Computed values

## Ge(SiH₃)₂(OH)-SiH₃ + H₂O₂ reaction in water (Ge–Si bond oxidation, cluster model of SiGe), 3 additional explicit water molecules, 1 M etchant, stepwise oxidation
ωB97M-V/SMD//B3LYP-D4 results
remark: this method missed its lab check
relative electronic energy of the pre-reactive complex (separated reactants set to zero): -36.0 kJ/mol
relative electronic energy of TS1 (Si–O formation and 2 H transfers, separated reactants taken as zero): 25.1 kJ/mol
electronic energy of the first intermediate relative to the separated reactants (with the bond whole): -11.0 kJ/mol
electronic energy of TS2 (Ge-Si bond cleavage) relative to the separated reactants: 21.4 kJ/mol
electronic energy of the second intermediate relative to the separated reactants (with the bond broken and nothing in its place): -14.5 kJ/mol
electronic energy of the third transition state relative to the separated reactants (Ge-O forms, O-O breaks and 2 H transfers): 49.5 kJ/mol

## the aqueous cleavage of the Si-Si bond of SiH2-SiH2 in the ring SiH2(SiH2)3 (a cluster model of amorphous silicon) by F⁻, 3 further explicit waters, etchant at 1 mol/L, associative path
ωB97M-V/SMD//B3LYP-D4 results
remark: this method missed its lab check
relative electronic energy of the pre-reactive complex (separated reactants set to zero): -38.6 kJ/mol
relative electronic energy of TS1 (Si–F bond forming, separated reactants = 0): -15.7 kJ/mol
first-intermediate (adduct) electronic energy relative to the free reactants: -26.7 kJ/mol
E_el(TS2, Si–Si breaking) − E_el(separated reactants): -22.0 kJ/mol
INT2 electronic energy relative to infinitely separated reactants (bond broken, new substituent on the central atom): -38.3 kJ/mol
electronic energy of the third intermediate relative to the separated reactants (with the bond broken and a new group on the center): -35.4 kJ/mol

## the aqueous oxidation of the Si-C bond of Si(OSiH3)3-CH3 (a cluster model of a low-k organosilicate) by H2O2 with F⁻, 3 further explicit waters, etchant at 1 mol/L, its parts already together, multistep oxidation
ωB97M-V/SMD//B3LYP-D4 results
remark: this method missed its lab check
relative electronic energy of the pre-reactive complex (separated reactants set to zero): -28.7 kJ/mol
TS1 electronic energy relative to infinitely separated reactants (Si-O bond forming, H transferring): 17.5 kJ/mol
ΔE_el(separated reactants → intermediate adduct): 6.6 kJ/mol
electronic energy of the second transition state relative to the separated reactants (C-O forms, Si-C breaks, O-O breaks and H transfer): 96.8 kJ/mol
electronic energy of the post-reaction complex with respect to the separated reactants: -375.7 kJ/mol

## the aqueous cleavage of the Ti-O bond of Ti(OH)3-OTi(OH)3 (a cluster model of TiO2) by F⁻, 3 further explicit waters, etchant at 1 mol/L, a path on which the metal first binds the new group
ωB97M-V/SMD//B3LYP-D4 results
remark: this method missed its lab check; includes the metal's uptake of water; the metal may hold too few waters; forms with a further bridge, which can be much lower, were left out
relative electronic energy of the pre-reactive complex (separated reactants set to zero): -78.7 kJ/mol
relative electronic energy of TS1 (Ti–F bond forming, separated reactants = 0): -68.2 kJ/mol
INT electronic energy vs. separated reactants (non-water ligand added to metal, target bond unbroken): -112.8 kJ/mol
electronic energy of TS2 (Ti-O bond cleavage) relative to the separated reactants: -64.1 kJ/mol
electronic energy of the post-reaction complex with respect to the separated reactants: -73.6 kJ/mol

## aqueous cleavage of the Si-O bond of SiH2(OSiH3)-OSiH3 (a cluster model of hydrogen silsesquioxane) by water (helped by H3PO4), 3 added explicit waters, c(etchant) = 1 mol/L, along the associative path
ωB97M-V/SMD//B3LYP-D4 results
remark: this method missed its lab check
relative electronic energy of the pre-reactive complex (separated reactants set to zero): -32.5 kJ/mol
relative electronic energy of TS1 (Si–O formation and 3 H transfers, separated reactants taken as zero): 25.6 kJ/mol
ΔE_el(separated reactants → intermediate adduct): 6.0 kJ/mol
electronic energy ΔE_el of the second TS (H transfer with rupture of the Si–O bond) referenced to the infinitely separated reactants: 11.7 kJ/mol
electronic energy of the post-reaction complex with respect to the separated reactants: -26.8 kJ/mol

## aqueous-phase Si–O bond scission in the SiO₂ model cluster Si(OH)₂F-OSi(OH)₃ by H2O with the assistance of F⁻, 3 added explicit waters, c(etchant) = 1 mol/L, along the associative path
ωB97M-V/SMD//B3LYP-D4 results
remark: this method missed its lab check
relative electronic energy of the pre-reactive complex (separated reactants set to zero): -90.4 kJ/mol
relative electronic energy of TS1 (Si–O bond forming, separated reactants = 0): -70.2 kJ/mol
first-intermediate (adduct) electronic energy relative to the free reactants: -74.7 kJ/mol
electronic energy of TS2 (H transfer) relative to the separated reactants: -54.6 kJ/mol
E_el(INT2, adduct) − E_el(separated reactants): -58.3 kJ/mol
ΔE‡_elec (separated reactants → TS3, Si–O bond rupture with H transfer): -42.0 kJ/mol

## aqueous-phase Si–O bond scission by HF + H₃O⁺ in the SiO₂ model cluster Si(OH)F₂-OSi(OH)₃, 3 extra explicit H2O, [preassociated etchant] = 1 M, associative mechanism
ωB97M-V/SMD//B3LYP-D4 results
remark: this method missed its lab check
relative electronic energy of the pre-reactive complex (separated reactants set to zero): -52.1 kJ/mol
relative electronic energy of TS1 (Si–F bond forming, separated reactants = 0): -41.6 kJ/mol
first-intermediate (adduct) electronic energy relative to the free reactants: -69.4 kJ/mol
electronic energy of TS2 (H transfer) relative to the separated reactants: -35.9 kJ/mol
E_el(INT2, adduct) − E_el(separated reactants): -41.4 kJ/mol
relative electronic energy of TS3 (Si-O scission, separated reactants set to zero): -38.2 kJ/mol

## aqueous cleavage of the Sn-O bond of Sn(CH3)(OH)2-OSn(OH)2CH3 (a cluster model of a tin-oxo resist) by HF with H3O⁺, 3 additional explicit water molecules, 1 M preassociated etchant, incoming ligand binds to the metal first
ωB97M-V/SMD//B3LYP-D4 results
remark: this method missed its lab check; includes the metal's uptake of water; the metal may hold too few waters; forms with a further bridge, which can be much lower, were left out
relative electronic energy of the pre-reactive complex (separated reactants set to zero): -140.1 kJ/mol
relative electronic energy of TS1 (Sn–F bond forming, separated reactants = 0): -105.1 kJ/mol
INT electronic energy vs. separated reactants (non-water ligand added to metal, target bond unbroken): -167.6 kJ/mol
electronic energy of TS2 (Sn-O bond cleavage) relative to the separated reactants: -116.2 kJ/mol
electronic energy of the post-reaction complex with respect to the separated reactants: -130.5 kJ/mol

## oxidation of the Si-Ge bond in the SiGe cluster model SiH₃-GeH₃ by aqueous peracetic acid, single-step oxidation in 1 M etchant, 3 extra water molecules treated explicitly
ωB97M-V/SMD//B3LYP-D4 results
remark: this method missed its lab check
relative electronic energy of the pre-reactive complex (separated reactants set to zero): -27.8 kJ/mol
electronic energy of the transition state relative to the separated reactants (Si-O forms, Ge-O forms, Si-Ge breaks, O-O breaks and H transfer): 66.6 kJ/mol
electronic energy of the post-reaction complex with respect to the separated reactants: -466.4 kJ/mol

## the aqueous cleavage of the Si-H bond of Si(OSiH3)3-H (a cluster model of silicon's native oxide) by HO2⁻ (keeping its O-O bond), 3 further explicit waters, etchant at 1 mol/L, associative path
ωB97M-V/SMD//B3LYP-D4 results
remark: this method missed its lab check
relative electronic energy of the pre-reactive complex (separated reactants set to zero): -33.0 kJ/mol
relative electronic energy of TS1 (Si–O bond forming, separated reactants = 0): -27.0 kJ/mol
ΔE_el(separated reactants → intermediate adduct): -75.7 kJ/mol
electronic energy change from the separated reactants to the second transition state, in which the Si–H bond is cleaved and H is transferred: -11.8 kJ/mol
electronic energy of the post-reaction complex with respect to the separated reactants: -110.0 kJ/mol

## the aqueous cleavage of the Si-N bond of Si(NH2)2(OH)-N(SiH3)2 (a cluster model of silicon nitride) by H3PO4, 3 further explicit waters, etchant at 1 mol/L, associative path
ωB97M-V/SMD//B3LYP-D4 results
remark: this method missed its lab check
relative electronic energy of the pre-reactive complex (separated reactants set to zero): -74.8 kJ/mol
relative electronic energy of TS1 (Si–O bond forming, separated reactants = 0): -75.6 kJ/mol
first-intermediate (adduct) electronic energy relative to the free reactants: -107.9 kJ/mol
electronic energy of TS2 (H transfer) relative to the separated reactants: -68.1 kJ/mol
E_el(INT2, adduct) − E_el(separated reactants): -99.4 kJ/mol
relative electronic energy of TS3 (Si-N scission, separated reactants set to zero): -88.9 kJ/mol

## rupture of the Si–O bond of the HSQ model compound SiH₃–OSiH₃ by the HF₂⁻ anion in aqueous media, 3 added explicit waters, c(etchant) = 1 mol/L, along the associative path
ωB97M-V/SMD//B3LYP-D4 results
remark: this method missed its lab check
relative electronic energy of the pre-reactive complex (separated reactants set to zero): -21.0 kJ/mol
relative electronic energy of TS1 (Si–F formation and 2 H transfers, separated reactants taken as zero): 7.0 kJ/mol
ΔE_el(separated reactants → intermediate adduct): -28.7 kJ/mol
electronic energy of the second transition state (Si–O bond breaking with 2 hydrogen transfers) with respect to the isolated reactants: -5.1 kJ/mol
electronic energy of the post-reaction complex with respect to the separated reactants: -57.7 kJ/mol

## aqueous Si-C bond scission in SiF₃-CH₃ (low-k OSG cluster model) by 2 HF, 3 extra explicit H2O, [preassociated etchant] = 1 M, associative mechanism
ωB97M-V/SMD//B3LYP-D4 results
remark: this method missed its lab check
relative electronic energy of the pre-reactive complex (separated reactants set to zero): -18.6 kJ/mol
TS1 electronic energy relative to infinitely separated reactants (Si-F bond forming, H transferring): -9.0 kJ/mol
ΔE_el(separated reactants → intermediate adduct): -27.2 kJ/mol
electronic energy of the second transition state relative to the separated reactants (Si-F forms, Si-C breaks and H transfer): 85.0 kJ/mol
electronic energy of the post-reaction complex with respect to the separated reactants: -141.6 kJ/mol

## Si-O bond scission in Si(CH₃)(OH)₂-OSiH₃ (low-k SiCOH cluster model) by aqueous HF₂⁻ in the presence of NH₄⁺, 3 extra explicit H2O, [preassociated etchant] = 1 M, associative mechanism
ωB97M-V/SMD//B3LYP-D4 results
remark: this method missed its lab check
relative electronic energy of the pre-reactive complex (separated reactants set to zero): -41.5 kJ/mol
relative electronic energy of TS1 (Si–F bond forming, separated reactants = 0): -6.0 kJ/mol
ΔE_el(separated reactants → intermediate adduct): -21.9 kJ/mol
electronic energy ΔE_el of the second TS (H transfer with rupture of the Si–O bond) referenced to the infinitely separated reactants: -0.9 kJ/mol
electronic energy of the post-reaction complex with respect to the separated reactants: -60.4 kJ/mol

## Si–N scission of a water-solvated silicon nitride cluster (Si(NH₂)₃-NHSiH₃) by HF in combination with the H₃O⁺ cation, 3 extra explicit H2O, [preassociated etchant] = 1 M, associative mechanism
ωB97M-V/SMD//B3LYP-D4 results
remark: this method missed its lab check
relative electronic energy of the pre-reactive complex (separated reactants set to zero): -106.8 kJ/mol
relative electronic energy of TS1 (Si–F bond forming, separated reactants = 0): -108.3 kJ/mol
first-intermediate (adduct) electronic energy relative to the free reactants: -200.2 kJ/mol
electronic energy of TS2 (Si–O bond formation) relative to separated reactants: -165.1 kJ/mol
E_el(INT2, adduct) − E_el(separated reactants): -179.2 kJ/mol
electronic energy of TS3 (2 H transfers) relative to the separated reactants: -157.6 kJ/mol

## SiHF₂-GeH₃ + H₂O₂ reaction in water (Si–Ge bond oxidation, cluster model of SiGe), 3 additional explicit water molecules, 1 M etchant, stepwise oxidation
ωB97M-V/SMD//B3LYP-D4 results
remark: this method missed its lab check
relative electronic energy of the pre-reactive complex (separated reactants set to zero): -25.7 kJ/mol
TS1 electronic energy relative to infinitely separated reactants (Si-O bond forming, H transferring): -16.2 kJ/mol
ΔE_el(separated reactants → intermediate adduct): -22.0 kJ/mol
electronic energy of the second transition state relative to the separated reactants (Ge-O forms, Si-Ge breaks, O-O breaks and H transfer): 8.5 kJ/mol
electronic energy of the post-reaction complex with respect to the separated reactants: -509.8 kJ/mol